| crystal | symmetry | theory | formation energy per atom [eV atom⁻¹] |
|---|---|---|---|
| zirconium monophosphide | Fm-3m | DFT-r2SCAN | -1.51 |